First-principles data

According to r²SCAN+rVV10, monoclinic C8H6Cl2Cu2N4 (P21/c) has an average electron effective mass of 3.60 m_0.

At the r2SCAN meta-GGA level, tetragonal Sr2Pd6As5 (I4/mmm) shows an average Sr Bader charge of 1.42 e, an average Pd Bader charge of -0.22 e and an average As Bader charge of -0.30 e.

According to r2SCAN meta-GGA, tetragonal Sr2MnIr4Ge3 (P-4m2) has a Sr 4d PDOS at E_F (states/eV/Sr atom) of 0.27, a Mn 3d PDOS at E_F (states/eV/Mn atom) of 0.20, an Ir 5d PDOS at E_F (states/eV/Ir atom) of 0.33, a Ge 4s PDOS at E_F (states/eV/Ge atom) of 0.056 and a Ge 4p PDOS at E_F (states/eV/Ge atom) of 0.26.

At the r2SCAN meta-GGA level, InGa (Pmmm) shows a ρλ figure of merit along the worst transport axis of 7.04 ×10⁻¹⁶ Ω m².

According to r2SCAN meta-GGA, Sc3AlGe2 (Immm) has a C_abs/V of a small sphere in water (400–700 nm) of 14 μm²/μm³ and a C_abs/V of a small sphere in water (700–1350 nm) of 5.6 μm²/μm³.

According to r²SCAN+rVV10 shifted to the HSE06 gap, tetragonal CsBr4Cl (I41/amd) has a computed absorption edge offset above E_g of 0.00 eV, a photon energy hν at the 10 per micron onset of direct absorption of 2.37 eV, an α_dir(589 nm) of 0.00 per μm and an ideal PCE at 0.5 μm absorber thickness (direct transitions only) of 15.1 %.

At the r²SCAN+rVV10 level, rhombohedral NaSbTeSe (R3m) shows a cell volume per atom of 28 Å3/atom.

At the HSE06 hybrid DFT level, monoclinic Cs2(HTe)(SeH) (Pm) shows a computed minimum direct band gap of 3.46 eV, a computed band gap with SOC of 3.18 eV and a computed spin-orbit-corrected direct band-gap energy of 3.22 eV.